{"compound": "C12H12Cu3N8", "space_group": "P-1", "method": "r²SCAN+rVV10", "E above hull [meV per atom]": 207, "cohesive energy [eV/atom]": 4.87, "mass density [g/cm³]": 2.25}
{"compound": "Ga3Rh2RuSc3", "space_group": "P-62m", "method": "DFT-r2SCAN", "electric field gradient (EFG) V_zz at scandium nuclei [×10²¹ V/m²]": -1.19, "asymmetry parameter of the electric field gradient at Sc": 0.53, "modulus of the scandium nuclear quadrupole coupling e²Qq/h [MHz]": 6.34, "highest NQR transition frequency for Sc [MHz]": 1.32, "electric field gradient (EFG) V_zz at ruthenium nuclei [×10²¹ V/m²]": 7.18, "asymmetry parameter of the electric field gradient at Ru": 0.00}
{"compound": "O6Re2Sb", "space_group": "C2/c", "method": "DFT-r2SCAN", "reflectance at 450 nm [%]": 24, "reflectance at 550 nm [%]": 22, "reflectance at 633 nm [%]": 26, "reflectance at 650 nm [%]": 27}
{"compound": "In3MgPt4", "space_group": "I4/mmm", "method": "DFT-r2SCAN", "G-modulus [GPa]": 36.8, "Young's modulus [GPa]": 102, "Poisson ratio": 0.39, "mass density [g/cm³]": 13.9, "incompressibility K [GPa]": 154, "elastic anisotropy index Aᵁ": 5.6}
{"compound": "Pt3Sb2", "space_group": "Ibam", "method": "DFT-r2SCAN", "G-modulus [GPa]": 25.4, "Young's modulus [GPa]": 72.2, "Poisson ratio": 0.42, "mass density [g/cm³]": 14.3, "incompressibility K [GPa]": 149, "elastic anisotropy index Aᵁ": 16}
{"compound": "CuNi4Rh3", "space_group": "I4/mmm", "method": "DFT-r2SCAN", "Ni–Cu nearest-neighbor distance [angstrom]": 2.56, "Ni–Rh nearest-neighbor distance [angstrom]": 2.56}
{"compound": "MoVZr", "space_group": "Imma", "method": "DFT-r2SCAN", "C11 [GPa]": 268, "C12 [GPa]": 124, "C13 [GPa]": 147, "C22 [GPa]": 211, "C23 [GPa]": 133, "C33 [GPa]": 219}
{"compound": "CdCe2Cu2", "space_group": "C2/m", "method": "DFT-r2SCAN", "Ce 5d PDOS at E_F (states/eV/Ce atom)": 1.12, "Ce 4f PDOS at E_F (states/eV/Ce atom)": 0.64, "Cu 3d PDOS at E_F (states/eV/Cu atom)": 0.058, "Cd 4d PDOS at E_F (states/eV/Cd atom)": 0.012}
{"compound": "CeRu2Si2", "space_group": "I4/mmm", "method": "DFT-r2SCAN", "Si 3p electron count per atom (filled states)": 2.6, "occupied Si 3p band center relative to the Fermi level [eV]": -3.40}
{"compound": "AuCu2Y3", "space_group": "P-3m1", "method": "DFT-r2SCAN", "interband ε_2 at 0.5 eV": 61, "interband ε_2 at 0.75 eV": 50, "interband ε_2 at 1 eV": 30, "interband ε_2 at 1.25 eV": 13, "interband ε_2 at 1.5 eV": 7.0, "interband ε_2 at 2 eV": 5.1}
{"compound": "GaInZr4", "space_group": "P4/mcc", "method": "DFT-r2SCAN", "unscreened Drude plasma frequency ħω_p [eV]": 3.57, "lowest of the three principal unscreened plasma energies [eV]": 3.14, "lowest plasmon excitation energy [eV]": 15.48, "solar energy absorption of an opaque layer [%]": 44, "daylight transmittance of a 10 nm film [%]": 28, "spectral width of the hyperbolic regime [eV]": 0.00}
{"compound": "C16H16N2O10Zn", "space_group": "P1", "method": "r²SCAN+rVV10", "C 2p electron count per atom (filled states)": 2.6, "normalized first moment of the occupied C 2p projected density of states about the VBM [eV]": -5.04, "O 2p electron count per atom (filled states)": 4.8, "normalized first moment of the occupied O 2p projected density of states about the VBM [eV]": -2.61}
{"compound": "HfZr", "space_group": "Pmma", "method": "DFT-r2SCAN", "formation energy [eV/atom]": 0.01}
{"compound": "(C12H10O4N2)Cl2", "space_group": "C2", "method": "r²SCAN+rVV10 shifted to the HSE06 gap", "real part of the refractive index at 589 nm with the electric field 41° off the a axis": 1.67, "refractive index n along [010] at λ = 589 nm": 1.81, "refractive index (589 nm, 32° from c)": 1.98}
{"compound": "Cl7CsCu4", "space_group": "Pmn2_1", "method": "r²SCAN+U+rVV10", "Cu 3d PDOS at E_F (states/eV/Cu atom)": 0.26, "Cl 3p PDOS at E_F (states/eV/Cl atom)": 0.083}
{"compound": "Tl3Bi3NpS8", "space_group": "R-3m", "method": "r²SCAN+rVV10", "electron DOS effective mass [m0]": 0.22, "effective conduction band density of states (300 K) [cm^-3]": 2.6e+18, "CB1–CB2 separation within the CBM spin channel [eV]": 0.36, "hole effective mass m_h* [m0]": 0.48, "valence band DOS mass [m0]": 0.44, "VB effective density of states at room temperature [cm^-3]": 7.2e+18}
{"compound": "orthorhombic potassium sulfocyanide", "method": "DFT-r2SCAN", "electron DOS effective mass [m0]": 1.7, "effective conduction band density of states (300 K) [cm^-3]": 5.7e+19, "ΔE to next CB [eV]": 0.00, "hole effective mass m_h* [m0]": 1.7, "valence band DOS mass [m0]": 3.1, "VB effective density of states at room temperature [cm^-3]": 1.4e+20}
{"compound": "Li2C6H4O8S2·2H2O", "space_group": "P-1", "method": "DFT-HSE06", "computed band gap E_g [eV]": 4.18}
{"compound": "KO3TeTl", "space_group": "P-3", "method": "DFT-r2SCAN", "Te 5s electron count per atom (filled states)": 1.2, "normalized first moment of the occupied Te 5s projected density of states about the VBM [eV]": -8.67, "Te 5p electron count per atom (filled states)": 2.1, "normalized first moment of the occupied Te 5p projected density of states about the VBM [eV]": -4.20, "O 2p electron count per atom (filled states)": 5.0, "normalized first moment of the occupied O 2p projected density of states about the VBM [eV]": -2.36}
{"compound": "Ga3In6Sn", "space_group": "R32", "method": "DFT-r2SCAN", "average Bader charge of In [e]": 0.16, "average Bader charge of Ga [e]": -0.23, "average Bader charge of Sn [e]": -0.27}
{"compound": "Co6HfMn6", "space_group": "Immm", "method": "DFT-r2SCAN", "total magnetic moment per atom [μB/atom]": 2.33}
{"compound": "Ag2BaInTe4", "space_group": "I-42m", "method": "r²SCAN+rVV10", "real permittivity ε′ at 633 nm": 10, "imaginary relative permittivity (2nk) at 633 nm": 4.7}
{"compound": "CsF4KMg", "space_group": "I4mm", "method": "DFT-r2SCAN", "average electron effective mass [m0]": 0.58}
{"compound": "Cs3KS6Th2", "space_group": "C2/m", "method": "r²SCAN+rVV10", "modulus of the thorium nuclear quadrupole coupling e²Qq/h [MHz]": 1428, "highest NQR transition frequency for Th [MHz]": 420}
{"compound": "RhGeF6", "space_group": "P-1", "method": "DFT-r2SCAN", "formation energy [eV/atom]": -2.16}
{"compound": "Ra4CeMn3O12", "space_group": "R-3m", "method": "r²SCAN+U shifted to the HSE06 gap", "direct absorption onset at α = 1 μm⁻¹ [eV]": 3.84, "computed absorption onset energy minus bandgap [eV]": 0.14, "direct absorption onset at α = 10 μm⁻¹ [eV]": 3.99, "absorption coefficient at 589 nm from direct transitions [per μm]": 0.00, "ideal PCE at 0.5 μm absorber thickness (direct transitions only) [%]": 0.2}
{"compound": "AsLaNi2P", "space_group": "P4/nmm", "method": "DFT-r2SCAN", "interband ε_2 at 0.5 eV": 72, "interband ε_2 at 0.75 eV": 41, "interband ε_2 at 1 eV": 21, "interband ε_2 at 1.25 eV": 19, "interband ε_2 at 1.5 eV": 16, "interband ε_2 at 2 eV": 14}
{"compound": "Pd3Au3In2", "space_group": "Pmmm", "method": "DFT-r2SCAN", "V/N [Å³ per atom]": 17.0}
{"compound": "O6RhSc3", "space_group": "R-3", "method": "r²SCAN shifted to the HSE06 gap", "ordinary refractive index at 589 nm": 2.18, "refractive index for 589 nm light polarised parallel to the c-axis": 2.17}
{"compound": "MgV4O10·4H2O", "space_group": "P-1", "method": "r²SCAN+U", "saturation magnetization [T]": 0.080}
{"compound": "copper(I) tetrathiophosphate (Cu3PS4)", "space_group": "I-42m", "method": "DFT-r2SCAN", "Cu 3d electron count per atom (filled states)": 9.7, "normalized first moment of the occupied Cu 3d projected density of states about the VBM [eV]": -2.12, "P 3p electron count per atom (filled states)": 2.8, "S 3p electron count per atom (filled states)": 4.7, "normalized first moment of the occupied S 3p projected density of states about the VBM [eV]": -4.54}
{"compound": "elemental selenium (Se)", "space_group": "C2/m", "method": "r²SCAN+rVV10", "average electron effective mass [m0]": 0.30}